DFT (r2SCAN) predicts that a Ga atom (bonded to 5 O; 3.71 Å from the defect) at an O vacancy holding one H (charge -1; as H on metal; the missing O was bonded to 3 In and 1 Zn; nearest metals Zn at 1.6 Å, In at 2.0 Å, In at 2.3 Å, In at 2.5 Å and Ga at 3.6 Å) in amorphous InGaZnO4 (remark: not checked against measurements; a learned potential made the glass; metals trap two of the electrons, and in HSE06 such forms are almost never as stable as charge +1; without the cell's charged background, about 0.2 eV higher per unit of positive charge; with the core hole its sign may differ) has an initial-state gallium 1s core-electron binding energy minus its mean value in the film without defects of -0.05 eV and an initial-state ΔBE(Ga 1s) vs. the same atom without the defect of -0.07 eV.